Calculated properties

Calculations on the reaction SiBrI* → SiBr* + I* on Si-terminated TaSi2(10-12) with optB88-vdW//rev-vdW-DF2 (remark: the same calculation in rev-vdW-DF2 missed its lab check) yield an activation barrier from the adsorbed reactant of 0.03 eV. Calculations on the reaction Si(CH3)(OCH(CH2N(CH3)2)(CH3))* → SiOCH(CH2N(CH3)2)(CH3)* + CH3* on Ni(111) with RPBE//rev-vdW-DF2 yield an activation barrier from the adsorbed reactant of 1.06 eV. With RPBE//rev-vdW-DF2, we obtain for loss of one H atom from adsorbed CH₃CCH₂ to the surface, forming CH₂CCH₂* and H*, on Si-terminated WSi₂(112) in the tetragonal phase an activation barrier from the adsorbed reactant of 1.53 eV. With rev-vdW-DF2, we obtain for the reaction AlBr3* → AlBr2* + Br* on Al-terminated γ-TiAl(110) (remark: this method missed its lab check) an activation barrier from the adsorbed reactant of 0.07 eV and an energy of the transition state relative to the gas-phase reactant of -2.04 eV. Calculations on the reaction Ru(chd)(CO)3* → Ru(chd)(CO)2* + CO* on Ru(0001) precovered with 7.5 H per nm² (1.59 nm² cell, chd: 1,3-cyclohexadiene) with rev-vdW-DF2 (remark: this method missed its lab check on clean surfaces' barriers) yield an activation barrier from the adsorbed reactant of 0.13 eV, an energy of the transition state relative to the gas-phase reactant of -3.39 eV and an energy of the transition state less that on the clean surface, both relative to the gas of 0.15 eV. Calculations on CH₂CCHCCH₂(a) → CH₂CCHCCH(a) + H(a) on the Mo(111) facet with r2SCAN+rVV10//rev-vdW-DF2 (remark: the same calculation in rev-vdW-DF2 missed its lab check) yield an activation barrier from the adsorbed reactant of 0.34 eV. With RPBE//rev-vdW-DF2, we obtain for scission of surface-bound CH₃CH₂C(C)(O)CHCHC into surface-bound CH₃CH₂C(O)CHCHC and a carbon adatom on Rh(211) an activation barrier from the adsorbed reactant of 0.84 eV. Calculations on C₂H₆* → 2 CH₃* on Si-terminated NbSi₂(101̄2) with r2SCAN+rVV10//rev-vdW-DF2 (remark: the same calculation in rev-vdW-DF2 missed its lab check) yield an activation barrier from the adsorbed reactant of 2.20 eV and an energy of the transition state relative to the gas-phase reactant of 1.98 eV. With rev-vdW-DF2, we obtain for the reaction HCl* → Cl* + H* on Si-terminated tetragonal MoSi2(112) precovered with 8.1 Cl per nm² (1.24 nm² cell) (remark: this method missed its lab check on clean surfaces' barriers; the surface itself rearranges; the layer rearranges into a lower form than its reference; the layer has a lower arrangement that the search missed; counts from the reactant's rearranged layer; the top may be too high, as its layer is in a higher form than the reactant's; may include a further rebuilding of the surface) an activation barrier from the adsorbed reactant of 0.86 eV. Calculations on the reaction cyclo[C(CH3)CH2CH2CH2CH2]* → cyclo[C(CH3)CH2CH2CH2CH]* + H* on Si-terminated ZrSi2(021) (axes c < a < b) with r2SCAN+rVV10//rev-vdW-DF2 (remark: the same calculation in rev-vdW-DF2 missed its lab check) yield an activation barrier from the adsorbed reactant of 1.44 eV. With RPBE//rev-vdW-DF2, we obtain for the reaction HiPr-amd* → iPr-amd* + H* on Ni-terminated δ-Ni2Si(100) (axes b < a < c) (HiPr-amd: N,N'-diisopropylacetamidine, iPr-amd: N,N'-diisopropylacetamidinate) an activation barrier from the adsorbed reactant of 1.10 eV and an energy of the transition state relative to the gas-phase reactant of 0.84 eV. Calculations on the reaction CO* → C* + O* on W(110) with RPBE//rev-vdW-DF2 yield an activation barrier from the adsorbed reactant of 0.83 eV and an energy of the transition state relative to the gas-phase reactant of -0.69 eV.